Calculated properties

rVV10 gives substitutional Cu on the Hg site (Cu_Hg) in HgO (mercury oxide) (#154) (on 1 of 12 sublattice sites) a total spin magnetic moment of the cell of 1 Bohr magnetons and a highest spin moment of any atom of 0.529 Bohr magnetons.

GGA-PBEsol gives a neutral Y-on-W antisite in NaYCoWO6 (P21) (40-atom cell) a total spin magnetic moment of the cell of 13 Bohr magnetons and a highest spin moment of any atom of 2.693 Bohr magnetons.

GGA-PBEsol predicts that substitutional Ti on the Sc site (Ti_Sc) (site 2 of 3) in B-type scandium(III) oxide (on 1 of 18 sublattice sites) has a total spin magnetic moment of the cell of 1 Bohr magnetons and a highest spin moment of any atom of 0.541 Bohr magnetons.

LDA predicts that substitutional Sb on the Si site (Sb_Si) in Zr2Ge3SiN8 (#160) (on 1 of 4 sublattice sites) has a total spin magnetic moment of the cell of 0.926 Bohr magnetons and a highest spin moment of any atom of 0.268 Bohr magnetons.

EV93 predicts that substitutional Cu on the Ti site (Cu_Ti) in baddeleyite-type titania (#14) (on 1 of 8 sublattice sites) has a total spin magnetic moment of the cell of 1 Bohr magnetons and a highest spin moment of any atom of 0.393 Bohr magnetons.

r2SCAN+D3(BJ)-ATM predicts that the neutral He interstitial (He_i) in K2IrF6 (potassium hexafluoroiridate(IV)) (#164) (calculated in a cell of 27 atoms) has a total spin magnetic moment of the cell of 3 Bohr magnetons and a highest spin moment of any atom of 0.603 Bohr magnetons.

GGA-PBEsol predicts that substitutional Ir on the Si site (Ir_Si) in β-cristobalite silicon dioxide (#122) (on 1 of 16 sublattice sites) has a total spin magnetic moment of the cell of 3 Bohr magnetons.

GGA-PBEsol predicts that substitutional vanadium on the Mg site in chalcopyrite magnesium silicon arsenide (on 1 of 10 sublattice sites) has a total spin magnetic moment of the cell of 3 Bohr magnetons and a highest spin moment of any atom of 2.263 Bohr magnetons.

r2SCAN+rVV10 predicts that a neutral Zn vacancy (site 1 of 5) in MgZn5S5Se (Cm) (36-atom cell) has a total spin magnetic moment of the cell of 1.921 Bohr magnetons and a highest spin moment of any atom of 0.302 Bohr magnetons.

LDA predicts that a neutral Cl vacancy in CaInClBr2 (Cmcm) (30-atom cell) has a total spin magnetic moment of the cell of 1 Bohr magnetons and a highest spin moment of any atom of 0.108 Bohr magnetons.

r2SCAN+D3(BJ) gives the neutral Ba vacancy (V_Ba) in Pb2BaI6 (#166) (calculated in a cell of 36 atoms) a total spin magnetic moment of the cell of 1.985 Bohr magnetons and a highest spin moment of any atom of 0.179 Bohr magnetons.

LDA predicts that substitutional Zn on the Si site (Zn_Si) in zircon-type hafnium orthosilicate (on 1 of 8 sublattice sites) has a total spin magnetic moment of the cell of 1.999 Bohr magnetons and a highest spin moment of any atom of 0.266 Bohr magnetons.

LAK predicts that the neutral F interstitial (F_i) in ordered Ge1.5Si1.5N4 (#174) (calculated in a cell of 28 atoms) has a total spin magnetic moment of the cell of 0.918 Bohr magnetons and a highest spin moment of any atom of 0.409 Bohr magnetons.

r²SCAN predicts that substitutional Pb on the Li site (Pb_Li) (site 2 of 5) in WLi4O5 (#2) (on 1 of 16 sublattice sites) has a total spin magnetic moment of the cell of 1 Bohr magnetons and a highest spin moment of any atom of 0.128 Bohr magnetons.

HSE06+SOC predicts that Fe substituting for Ga (site 2 of 3) in Ga3AlBAs5 (Cm) (1 in 15) has a total spin magnetic moment of the cell of 3.026 Bohr magnetons, a highest spin moment of any atom of 3.318 Bohr magnetons and a maximum absolute local orbital moment of 0.147 Bohr magnetons.

HSE predicts that Na substituting for Ca in CaAgRhH6 (F-43m) (1 in 8) (remark: doubtful) has a total spin magnetic moment of the cell of 0.988 Bohr magnetons.

r2SCAN+rVV10 predicts that Ni substituting for Nb in fergusonite LaNbO4 (C2/c) (1 in 4) has a total spin magnetic moment of the cell of 5 Bohr magnetons and a highest spin moment of any atom of 2.187 Bohr magnetons.

GGA-PBEsol gives Ta2In2CO7 (#1) (intermediate pair configuration) (remark: doubtful: the cell isn't fully relaxed) a total spin magnetic moment of the cell of 2 Bohr magnetons, a highest spin moment of any atom of 0.863 Bohr magnetons and a binding energy E_b of the defect pair (negative for attraction) of -0.182 eV.

r²SCAN predicts that substitutional O on the F site (O_F) (site 3 of 3) in AgMg2F5 (#63) (on 1 of 30 sublattice sites) has a total spin magnetic moment of the cell of 1 Bohr magnetons and a highest spin moment of any atom of 0.356 Bohr magnetons.

WC gives the neutral H interstitial (H_i) in NiMg5O6 (#12) (calculated in a cell of 36 atoms) a total spin magnetic moment of the cell of 5 Bohr magnetons and a highest spin moment of any atom of 1.519 Bohr magnetons.

GGA-PBEsol predicts that the neutral F vacancy (V_F) in BaSiF6 (barium silicofluoride) (#225) (calculated in a cell of 32 atoms) has a total spin magnetic moment of the cell of 1 Bohr magnetons and a highest spin moment of any atom of 0.118 Bohr magnetons.

Hartree-Fock predicts that the neutral Ca vacancy (V_Ca) in CaHfO3 (calcium hafnate) (#74) (calculated in a cell of 30 atoms) has a total spin magnetic moment of the cell of 2 Bohr magnetons and a highest spin moment of any atom of 0.791 Bohr magnetons.

r²SCAN predicts that substitutional Pb on the Ge site (Pb_Ge) in GeCu2O4 (#15) (on 1 of 4 sublattice sites) has a total spin magnetic moment of the cell of 0.000 Bohr magnetons and a highest spin moment of any atom of 0.679 Bohr magnetons.

GGA-PBEsol gives substitutional Ta on the Y site (Ta_Y) (11-fold site) in NiY6Sb2 (#189) (on 1 of 18 sublattice sites) (remark: doubtful) a total spin magnetic moment of the cell of 0.001 Bohr magnetons.